DFT results

Compound	Symmetry	Functional	Remark	E_f [eV/atom]
LaV2CoIr	Cmcm	r2SCAN meta-GGA	-	-0.27
RbK4CuO2Se	P4/mmm, tetragonal	MACE-MPA-0 (machine-learned potential)	-	-1.14
L10 TaIr	-	vdW-DF3-opt2	doubtful: it includes the strain energy of another functional's geometry	-0.59
TiRuPtAl	F-43m, cubic	DFT-LDA	-	-0.86
BaPtSn3	I4mm, tetragonal	SevenNet-0 (machine-learned potential)	-	-0.71
In3Al2N4Sb	R3m	PET-MAD-S 1.6 (machine-learned potential)	-	-0.45
CaMgW2O8	I-4, tetragonal	r2SCAN meta-GGA	-	-2.69
Zn3NCl2I	Pm	DFT-LDA	doubtful: it includes the strain energy of another functional's geometry	-0.78
SnIn2S2Te2	R3m, rhombohedral	vdW-DF-cx	doubtful: it includes the strain energy of another functional's geometry	-0.40
GaZn2SbSO5	P1, triclinic	DFT-LDA	doubtful: it includes the strain energy of another functional's geometry	-1.55
Y2ScGaN4	Pmmm, orthorhombic	vdW-DF3-opt2	-	-1.40
Ta2Sn	I4/mmm, tetragonal	mBEEF	-	-0.05
Ca2HfZrSb4	P2/m, monoclinic	DFT (PBEsol)	-	-0.80
CaLa3	P-6m2	DFT (PBEsol)	-	0.05
La5C	R-3m, rhombohedral	HSE06+D3(BJ)	-	-0.07
YInGa2N4	P3m1, trigonal	r2SCAN meta-GGA	-	-0.63